Calculated properties

At the GGA-PBEsol level, the (110) facet of KO (potassium oxide) in Cmce (4.8 Å thick layer) shows an ionisation energy of 2.17 eV.
According to HISS, a neutral Vac_{Te} center in a sheet of ZrTeS4 (36-atom supercell) has a calculated maximum gap around the Fermi energy of 1.563 eV and a calculated gap between the highest occupied and lowest unoccupied levels of 0.105 eV.
At the r²SCAN level, the (100) facet of Y5SnSe4 (yttrium tin selenide) in I4/m (4.6 Å thick layer) shows a surface energy per unit area of 0.88 J m-2.
At the HSE03 level, the (11-20) surface of Sr2PdAl in R3m (4.4 Å film) shows a WF of 2.81 eV.
According to GGA-PBEsol, an In_{Co} center (site 2 of 2) in Co2B2O5 in P-1 (1/8 substitution) has a total spin moment per cell of 20 μB and a maximum atom-resolved spin moment of 2.468 μB.
According to r²SCAN, a Pt_{Pd} center in LuPd2Si2 (lutetium palladium silicide) in I4/mmm (1/10 substitution) has a DOS within ~0.4 eV of EF of 0.450 states/eV per atom.
According to GGA-PBEsol, the (11-20) facet of CsScS2 (cesium scandium sulfide) in R3m (17.2 Å thick layer) has an electron affinity (EA) of 2.18 eV.
According to GGA-PBEsol, a Zr6NO2(001) slab in Pnnm (14.6 Å thick layer) has a DOS within ~0.2 eV of EF of 0.651 states/eV per atom.